DFT results

crystal & space group & theory & states at the Fermi level [per eV per atom] \\
\hline
CuBa$_2$ & I4/mmm & r2SCAN+rVV10 & 0.73 \\
Ti2Zn2Al & Cmmm & r2SCAN & 0.46 \\